DFT results

1. ferroelectric Pca2_1 Hf0.5Zr0.5O2(001) film sandwiched between N-terminated TiN(111) electrodes under short-circuit conditions, 8 cation planes thick, ordered alloy, rock-salt TiN strained to fit the film, abrupt single-domain model, polarization counted from cubic fluorite, with 1/2 O added and 1/2 H added for each outermost cation at its top interface, polarized toward the top interface, at the interface that the polarization points toward: r²SCAN+rVV10 (remark: not checked against measurements; an electrode reconstructed) maximum height of the film's O atoms above its outermost cation plane 1.28 Å
2. ferroelectric orthorhombic (Pca2_1) Hf0.5Zr0.5O2(111) sandwiched between short-circuited Ir(111) electrodes, 6 cation planes thick, ordered alloy, fcc Ir strained to fit the film, abrupt single-domain model, polarization counted from cubic fluorite, with 1/2 F added for each outermost cation at its top interface, polarized toward the top interface, at the interface that the polarization points toward: r²SCAN+rVV10 (remark: not checked against measurements; the film reconstructed here) maximum height of the film's O atoms above its outermost cation plane 1.05 Å